MgBeGe2P3Sb in P1 by r²SCAN => mean distance from Mg to its 4 nearest neighbours 2.547 Å
MgBeHg8S4Se6 in C2 by r²SCAN => mean distance from Mg to its 4 nearest neighbours 2.599 Å, mean distance from Be to its 4 nearest neighbours 2.272 Å
Sr₂MgCd₃Sb₂Bi₂ in #8 by r²SCAN => mean distance from Mg to its 4 nearest neighbours 2.920 Å, mean distance from Cd to its 4 nearest neighbours 2.951 Å
CuMgP2O7 in C2/c by HSE => mean distance from Mg to its 4 nearest neighbours 2.015 Å